| Compound | Space group | Case | Theory | Net spin moment of the cell [μB] | Largest spin moment on one atom [μB] |
|---|---|---|---|---|---|
| Li2O7Ti3 | P21/m, #11 | In incorporated on the Ti sublattice (In_Ti) (site 3 of 3), site fraction 1/12 | PBEsol | 1 | 0.434 |